DFT results

gaseous GeF3⁻ (singlet, anion of: trifluorogermyl radical) was studied in ωB97X-D3(BJ), where its Hirshfeld partial charge on germanium equals 0.08 e and its Hirshfeld charge on each F atom equals -0.36 e.

Within optB88-vdW//rev-vdW-DF2, the elementary step Sc(C<sub>2</sub>H<sub>5</sub>)Cl<sub>2</sub>* → ScCl<sub>2</sub>* + C<sub>2</sub>H<sub>5</sub>* on Al<sub>3</sub>Sc(111) with mixed Al/Sc termination (remark: the same calculation in rev-vdW-DF2 missed its lab check; a stray imaginary mode, so a lower structure may lie near) is found to have an activation barrier relative to the adsorbed reactant of 0.61 eV.

Within HSE06-D3//r²SCAN+rVV10, InMe3 adsorbed on fluorinated wurtzite ZnO(10-10), with 11.9 F per nm² (coverage 0.75 per nm², reacted: split into InC2H6 (on F and O) and CH3 (on Zn), 1 In-C bond opened) (remark: not checked against measurements; the surface is metastable, as it has a lower form; other products may be lower) is found to have an adsorption energy with surface reaction, referenced to the gas-phase molecule (exothermic negative) of -1.64 eV.

Within r²SCAN+rVV10, a free-standing (112) film of 5 cation layers cut from tetragonal (P42/nmc) ZrO2 (indexed on a 3.6 × 3.6 × 5.2 Å cell, bare, held to its symmetry) (remark: not checked against measurements; keeps its phase only while its symmetry is held; the k-mesh can miss a band edge) is found to have an electron affinity from the bulk CBM, averaged over both surfaces of 1.96 eV.

A freestanding 0.76-nm-thick (100)-oriented thin film of Rh (Fm-3m, No. 225) (4 atomic layers, with 6.9 H atoms/nm² adsorbed in an ordered layer on the top face) was studied in PBEsol on rescaled r²SCAN geometries (remark: not checked against measurements), where its surface binding energy per adsorbed H atom with respect to ½ H<sub>2</sub> (negative if favourable, not ZPE-corrected) equals -0.75 eV.

An O atom (neighbours In at 2.14 Å (which has 6 O), In at 2.16 Å (6 O), In at 2.17 Å (6 O); 3.02 Å from the defect) at interstitial H (charge -1; as H on metal; nearest metals Zn at 1.7 Å, In at 1.8 Å, In at 3.1 Å, Zn at 3.1 Å and In at 3.3 Å) in amorphous In-Zn oxide (In:Zn = 1:1) was studied in DFT-r2SCAN (remark: not checked against measurements; a learned potential made the glass; usually not the lowest form at this charge; includes a lasting rearrangement of the glass; without the cell's charged background, about 0.2 eV higher per unit of positive charge; with the core hole its sign may differ), where its initial-state ΔBE(O 1s) vs. the O mean in the defect-free film equals -0.64 eV and its initial-state contribution to the O 1s binding energy shift, referenced to the same atom with no defect present equals -0.66 eV.

The reaction Y(HCOO)3* + 3 H* (on O) → Y vacancy holding 3 H + Y(HCOO)3(g) at a top Y atom (originally bonded to 5 O) on bare bixbyite Y2O3(111) (1.94 nm² cell) was studied in r²SCAN+rVV10 (remark: not checked against measurements; a state may be metastable), where its energy change on desorption of the etch product equals 6.04 eV.

Within DFT-r2SCAN, polar orthorhombic (Pca21) ZrO2 with La on 6.25% of the cation sites and compensating vacancies on 1.56% of the O sites, with the dopants filling adjacent cation planes in turn, normal to the polar phase's c axis (stress-free, Zr30La2O63 cell, uniform polarization reversal with the polar and spacer layers swapping roles) (remark: the same calculation in r2SCAN+rVV10 missed its lab check; real films switch at far lower fields) is found to have an intrinsic E<sub>c</sub> from the steepest slope of the path (forward) of 7.7 MV/cm and an intrinsic switching field from the maximum slope of the energy path, backward of 7.4 MV/cm.